First-principles data

Crystal  Space group  Case  Theory  Remark  Isotropic component of the ⁹¹Zr hyperfine tensor [MHz]
monoclinic ZrO2  P21/c  Rh on Zr's site, charge -2, spin 1/2, about C1 symmetry, nucleus: Zr with 7 O at 1.98 to 2.27 Å, 3.26 Å from the atom with the most spin  r2SCAN on HSE06 geometries  hardly checked against measurements for such a metal; this charge is never the stable one; the isotropic part is numerically unsure by about 3 MHz; the isotropic part lacks core polarization; in a test radical the isotropic part was over 25% off the all-electron value  2.43